First-principles data

formula	symmetry	case	method	r2SCAN-calculated energy of nondissociative adsorption of CH4 [eV]
Co2 Sc3 Si3(010) surface	Cmcm	-	r²SCAN	-0.21
Ca9Ge5	P63/m	(11-20) surface	r²SCAN	-0.16